According to PET-OMat-S (machine-learned potential), SnGe₂Si in #24 has a volume per atom of 25.7 Å^3/atom.